Simulation summary

We ran HSE06 on CsHF2 [Pmn21] and found that its calculated electronic band gap is 8.39 eV.
When ScHS [P-6m2] is calculated with HSE06, the calculated electronic band gap is 1.70 eV.